compound, case, theory, remark, slab energy in excess of the bulk crystal divided by the total area of both surfaces [J m⁻²], energy above the bulk monoclinic (P21/c) polymorph [meV per cation]
vacuum-separated ZrO₂ (011) slab containing 8 cation planes and constructed from the non-centrosymmetric orthorhombic structure (space group Pca2_1), "polar axis c, with 1 × (O²⁻ added on the positive face and O²⁻ taken off on the negative face) per 38 Å² cell", one-shot HSE06 on r²SCAN+rVV10 orbitals and geometries, not checked against measurements; includes the effect of the field from its faces' net charge; it may have no barrier to the lower form; only metastable, 1.612, 538.2